Computed values

Crystal  Space group  System  Method  Remark  Result
3C-SiC  F-43m  carbon self-interstitial (C_i), N↑ − N↓ equivalent to 0 μB at q = +2 and 1 μB at q = +1  DD-r2SCAN  a lower electronic state was found; such values missed their lab check  classical (Franck-Condon) emission energy for radiative electron capture at charge +2 0.88 eV; vertical photoionisation energy for electron release from charge state +1 2.02 eV; vertical emission energy for radiative hole capture at charge state +1 0.58 eV; vertical optical transition energy for hole ionization at q = +2 1.73 eV
GaN  -  vacancy–iron defect pair (V_Ga–Fe_Ga), total magnetic moment 6 μB for q = -2 and 5 μB for q = -3, metastable configuration at q = -3  hybrid DFT (HSE06)  the spin is unsure; such energies were too low in their lab check  classical (Franck-Condon) emission energy for radiative electron capture at charge -2 0.35 eV; vertical photoionisation energy for electron release from charge state -3 1.55 eV; vertical emission energy for radiative hole capture at charge state -3 1.66 eV; vertical optical transition energy for hole ionization at q = -2 2.86 eV
monoclinic HfO2  -  vacancy–aluminum defect pair (V_O–Al_Hf), O site with 3 Hf ligands, mean bond length 2.08 Å, net spin moment 0 μB when the charge is +1 and 1 μB when it is 0  hybrid DFT (HSE06)  the host also self-traps holes; such energies were too low in their lab check  vertical emission energy for radiative hole capture at charge state 0 3.10 eV; vertical optical transition energy for hole ionization at q = +1 5.43 eV